Simulation summary

formula, space group, method, result, experiment
Al2RhSe5, "P21/m, no. 11", r2SCAN+rVV10, calculated band gap 0.0 eV, -
Rb3S2F, "P63/m, no. 176", r2SCAN+rVV10, modulus of elasticity in shear 9 GPa; E 23 GPa, -
FeRuSi, "Cmcm, no. 63", r2SCAN meta-GGA, largest atom-resolved magnetic moment 2.68 Bohr magnetons; saturation magnetization 0.90 T; magnitude of the spin polarization at the Fermi level 50 %; energy gain of the FM state over the most stable alternative spin configuration 20.7 meV per magnetic atom, -
HgReCl6, "P-31c, no. 163", HSE06 hybrid DFT, calculated band gap 2.5 eV, -
HgGa6GeAs8, "F-43m, no. 216", r2SCAN+rVV10, ΔH_f -0.3 eV/atom, -
MnTa2O6, P42/mnm, r2SCAN+U, B_0 196 GPa, -
CoSi9, R-3m, r2SCAN meta-GGA, crystal density 2.83 g/cm3; cohesive energy 4.71 eV/atom; electronic DOS g(E_F) 0.24 per eV per atom, -
FeSiO3 orthopyroxene, -, r2SCAN+U+rVV10, modulus of elasticity in shear 57 GPa; E 146 GPa, "shear modulus 52 GPa (ferrosilite, 298 K, Voigt-Reuss-Hill average)"